formula  system  theory  remark  out-of-plane IR intensity per cell [km/mol]
a-SiO2 surface at a coverage of 4.1 OH/nm²  band of the antisymmetric C-H stretch of CH3 bonded to C (2 modes per cell) at the reacting site after the step O-H* + O-Si(nPr)Cl2* → (O)2Si(nPr)Cl* + HCl (earlier: Si(nPr)Cl3 binds at O-H and loses Cl as HCl), 1.5 nm² surface cell  rev-vdW-DF2  not checked against measurements; one small patch, and a learned potential made the glass; the product may have lower forms  3.7